First-principles data

Ti8O13 [R-3] / AM05 (remark: doubtful: it includes the strain energy of another functional's geometry) / formation energy per atom: -2.9 eV per atom
Ga2In2S3Se [P3m1, No. 156] / PET-MAD-S 1.6+D3(BJ) (machine-learned potential) / formation energy per atom: -0.7 eV per atom
Zn2SSe [Cm, No. 8] / DFT (r2SCAN) (remark: doubtful: it includes the strain energy of another functional's geometry) / formation energy per atom: -0.9 eV per atom
In2B2AlP5 [R3m, No. 160] / PET-OMat-S (machine-learned potential) / formation energy per atom: 0.0 eV per atom
Pt2GeSi [P2_1/m, No. 11] / DFT (PBE) (remark: doubtful: it includes the strain energy of another functional's geometry) / formation energy per atom: -0.6 eV per atom
Ni8PtFe2Mn [Pmm2, No. 25] / DFT (LDA) (remark: doubtful: it includes the strain energy of another functional's geometry) / formation energy per atom: -0.1 eV per atom
Mo2Zr3Si3 [P6_3/mcm, No. 193] / RPBE / formation energy per atom: -0.7 eV per atom
ScTaO4 [Cmc21] / DFT (r2SCAN) (remark: doubtful: it includes the strain energy of another functional's geometry) / formation energy per atom: -3.4 eV per atom
CrNdO3 [Pm-3m, No. 221] / r²SCAN+rVV10 (remark: not the ground state; doubtful: it includes the strain energy of another functional's geometry) / formation energy per atom: -3.0 eV per atom
Ti2SrBaO6 [Amm2, No. 38] / DFT (r2SCAN) / formation energy per atom: -3.5 eV per atom
B4N3P [P-6m2] / DFT (LDA) / formation energy per atom: -0.5 eV per atom
CaAgAs [P-62m] / PET-OMAD-S (machine-learned potential) / formation energy per atom: -0.8 eV per atom